Crystal	Symmetry	Case	Theory	Remark	Result
polar orthorhombic (Pca21) Hf0.5Zr0.5O2 with Ba on 6.25% of the cation sites and W on 6.25% of the cation sites	-	stress-free, single Hf14Zr14Ba2W2O64 special quasirandom structure, collective polarization reversal through the Pbcm intermediate with oxygen crossing the cation planes	DFT (r2SCAN)	the same calculation in r2SCAN+rVV10 missed its lab check; real films switch at far lower fields	forward-switching intrinsic Ec, from the steepest gradient of the energy–polarization path 16.2 MV/cm; intrinsic coercive field from the maximum slope of the switching path, backward 12.2 MV/cm
single Ti atom adsorbed at an A-type, square-microfaceted step of Pt(111)	-	-	transition-state theory on r2SCAN+rVV10 with PBEsol's prefactor	this method missed its lab check on barriers; the program warned about an electronic state; the slab's magnetism may be an artefact; the prefactor is assumed, and may be tenfold off	kex,down per path (T = 25 °C) 5.1e+10 s⁻¹; kex,down per path (T = 100 °C) 1.2e+11 s⁻¹
reaction Zn(C2H5)(acac)* → Zn(acac)* + C2H5* on Co(0001)	-	acac: acetylacetonate	RPBE//rev-vdW-DF2	the top lies below the separated reactants or products	Ea,app (from the gas-phase reactant) 0.69 eV
diamond-cubic Ge	Fd-3m	N on Ge's site next to interstitial O, at the measured lattice, charge -1, C1 symmetry, atom: the defect's O, with 2 Ge as neighbours	DFT (r2SCAN)	-	Ge-O-Ge angle 137 °
gallium mononitride	-	F interstitial defect complexed with a Li dopant on a Ga site, total magnetic moment 0 μB for q = +1 and 1 μB for q = 0	hybrid DFT (HSE06)	the same atoms are lower as another defect; the spin is unsure; may be a broken-symmetry spin state	(+1/0) charge transition level above the VBM 0.39 eV; (+1/0) charge transition level below the CBM 2.82 eV
amorphous indium gallium zinc oxide with an atomic ratio of In:Ga:Zn = 5:1:3	-	O atom (bonded to 2 In, 1 Ga and 1 Zn; 2.57 Å from the defect) at an O vacancy with one H 3.8 Å away (charge -1; as H on metal; the missing O was bonded to 1 Ga and 2 Zn; the metals nearest to the vacant site are In at 1.6 Å, In at 1.8 Å, Zn at 1.9 Å, Zn at 3.5 Å and In at 3.6 Å)	DFT (r2SCAN)	such values missed their lab check; a learned potential made the glass; it may ionize in a larger cell; metals trap two of the electrons, and in HSE06 such forms are almost never as stable as charge +1	C_Q (e²qQ/h) of ¹⁷O 2.29 MHz; quadrupolar asymmetry parameter ηQ 0.63
Hf(NEtMe)4 adsorbed on hydroxylated monoclinic HfO2(-111), with 2.3 terminal OH, 2.3 bridging OH and 2.3 H2O per nm²	-	coverage 0.76 per nm², intact	ωB97M-V//r2SCAN+rVV10	not checked against measurements; at best metastable, as a reacted form is lower in r2SCAN+rVV10; a bond of the surface opens	adsorption energy, defined as E(adsorbate/surface) − E(surface) − E(free adsorbate) -1.58 eV
amorphous indium gallium zinc oxide with an atomic ratio of In:Ga:Zn = 1:4:1	-	In atom (bonded to 5 O; 3.75 Å from the defect) at interstitial H (charge -1; as H on metal; nearest metals Ga at 1.8 Å, In at 1.9 Å, Ga at 2.2 Å, Ga at 3.2 Å and Ga at 3.3 Å)	LAK on r2SCAN geometries	such values missed their lab check, which had only other elements; a learned potential made the glass; usually not the lowest form at this charge; includes a lasting rearrangement of the glass	quadrupole coupling constant C_Q of ¹¹⁵In 278 MHz
gaseous WSF	-	name: fluorosulfidotungsten	G0W0@ωB97X-D3(BJ)//ωB97X-D3(BJ)	not checked against measurements	vertical ionization energy from occupied level 1 (counted from the HOMO, degenerate levels as one) 9.3 eV; vertical ionization energy from occupied level 2 (counted from the HOMO, degenerate levels as one) 9.4 eV; vertical ionization energy from occupied level 3 (counted from the HOMO, degenerate levels as one) 9.7 eV; vertical ionization energy from occupied level 4 (counted from the HOMO, degenerate levels as one) 10.6 eV; vertical ionization energy from occupied level 5 (counted from the HOMO, degenerate levels as one) 10.8 eV; vertical ionization energy from occupied level 6 (counted from the HOMO, degenerate levels as one) 11.3 eV
bare (-111) surface of monoclinic ZrO2	-	surface Zr atom (bonded to 6 O, and to Cl of the adsorbate; 1.3 Å below the adsorbate-free surface's top heavy atom; one of 4 alike) beside the adsorbed product of the step TiCl3* → TiCl2* + Cl* (earlier: TiCl4 dissociates at its bond to Cl), adsorbed at an areal density of 0.75/nm²	r2SCAN on r2SCAN+rVV10 geometries	the product may have lower forms	ground-state Bader charge of Zr 2.62 e; Zr Bader charge (core-hole state, incl. hole charge) 2.65 e; range (max − min) of Zr 3d5/2 shifts over like atoms in the initial-state approximation 0.35 eV
InGaZnO4 (space group R3m) with 6.25% B substitution on the In sublattice (7.7×10²⁰ cm⁻³)	-	Ga and Zn on distinct layers, neutral supercell dopants, host r2SCAN lattice constants, 3m site symmetry, SOC neglected	LAK on r2SCAN geometries	not checked against measurements; another form is close in energy, and other methods may prefer it	conduction band velocity renormalization v/v_undoped at the nominal Fermi level for one electron per dopant (corrected for Brillouin-zone folding) 0.97; conduction-band spectral weight after unfolding, at the energy one electron per impurity atom would reach 95 %; site-projected CB weight on B (at the filling level for 1 electron/dopant) 0.4 %; projection of the pristine host conduction band onto the atom the dopant replaces, at the Fermi energy assuming one electron per dopant 1.8 %
a bilayer of SnSSe (S-Sn-Se from the bottom) on GaSe midway between AbbA BcA and AbbA CaB stacking	-	sites lettered from the bottom, anions in capitals, strained to a common lattice	HSE06-D3(BJ) on r2SCAN+rVV10 geometries	not checked against measurements	dipole potential step (upper vacuum relative to lower vacuum) 280.4 mV
a-InGaO (In:Ga = 1:2)	-	Ga atom (bonded to 4 O at 1.84 to 1.93 Å), melt-quench model no. 8, without defects	LAK on r2SCAN geometries	such values missed their lab check; a learned potential made the glass	C_Q(⁷¹Ga) 21.4 MHz
anatase (titanium(IV) oxide)	-	N dopant on an O site complexed with an Al dopant on a Ti site, charge +1, spin 1/2, about Cs symmetry, nucleus: O with 1 N at 1.33 Å and 2 Ti at 2.02 to 2.16 Å, 1.33 Å from the atom with the most spin	hybrid DFT (HSE06)	-	smallest-magnitude principal value of the ¹⁷O hyperfine tensor 17.8 MHz; principal component of A(¹⁷O) with the second-largest magnitude 23.1 MHz; ¹⁷O principal hyperfine coupling constant (largest in magnitude) -138 MHz; A_iso^core(¹⁷O) 44.3 MHz
rutile tin(IV) oxide	P4_2/mnm, tetragonal	Ag dopant on a Sn site, total magnetic moment 0 μB for q = +1 and 1 μB for q = 0	DD-r2SCAN	a lower electronic state was found; such values missed their lab check	PL band width W(0 K) for electron capture by the +1 state 0.52 eV
clean CoSi2(111) with the surface stacking sequence Si/Co/Si	-	Cl atom (bonded to Mo, and to Si of the surface; one of 2 alike) of intact adsorbed MoCl5, adsorbed at an areal density of 0.91/nm²	r2SCAN+rVV10	at best metastable, as a reacted form is lower	bond length d(Cl-Mo) 2.47 Å; r(Cl_ads–Si_surf) 2.24 Å; z coordinate relative to the highest non-hydrogen atom of the slab without adsorbate 2.2 Å